Calculated properties

Crystal & Space group & Functional & Formation energy [eV per atom] \\
\hline
CaTb3Y12N16 & P4/mmm, #123 & r2SCAN & -1.8 \\
BaLa9Ge2S8 & Pmma & r2SCAN & -2.2 \\
Sr3SnTe4 & R-3m & HSE06 & -1.5 \\
Li4ZnTeO6 & C2/m & HSE06 & -1.7 \\
Ta12W4InSe7 & P4mm, #99 & r²SCAN+rVV10 & -0.4 \\
Sc5Hf6N12 & P-3m1, #164 & r2SCAN & -1.9 \\
Ac3Si6N11 & P-421m & r2SCAN & -1.5 \\
TiCoSi & Pnma, #62 & r2SCAN & -0.8 \\